DFT-PBEsol predicts that rock-salt barium telluride in Fm-3m (+0.75% biaxial strain in the (001) plane) has an elastic strain energy of 0.981 meV atom⁻¹ and an average in-plane stress (σxx + σyy)/2 (tensile > 0) of 0.609 GPa.
MACE-MPA-0 (machine-learned potential) gives MoSi2-type Cr2Al (+1.6% biaxial strain in the (110) plane, other dimensions held) an elastic strain energy of 7.529 meV atom⁻¹ and an average in-plane stress (σxx + σyy)/2 (tensile > 0) of 5.694 GPa.